We ran r2SCAN on substitutional O on the N site adjacent to substitutional O on the N site in AlN and found that its metastable double donor level (+2/+1) above Ev is 3.76 eV, its metastable donor level (+1/0) above Ev is 3.71 eV, its metastable acceptor level (0/−1) above Ev is 4.85 eV and its metastable double acceptor level (−1/−2) above Ev is 4.95 eV.

When substitutional Ca on the Hf site adjacent to an interstitial H atom in monoclinic HfO2 is calculated with HSE06, the metastable acceptor level (0/−1) above Ev is 0.67 eV, the metastable acceptor level (0/−1) below Ec is 5.02 eV, the metastable triple acceptor level (−2/−3) above Ev is 3.39 eV and the metastable triple acceptor level (−2/−3) below Ec is 2.30 eV.

We ran HSE06 on substitutional Sc on the Hf site adjacent to substitutional W on the Hf site in ordered Hf0.5Zr0.5O2 (Pc) (an ordered alloy) (remark: some electrons of Sc_Hf–W_Hf(-4) may be the host's own) and found that its metastable transition level (−3/−4) above Ev is 5.10 eV and its metastable transition level (−3/−4) below Ec is 0.48 eV.

When substitutional Al on the Ti site adjacent to substitutional N on the O site in anatase (O2Ti) is calculated with r2SCAN (remark: the host may rearrange around Al_Ti–N_O(0)), the metastable donor level (+1/0) above Ev is 2.27 eV and the metastable acceptor level (0/−1) above Ev is 1.15 eV.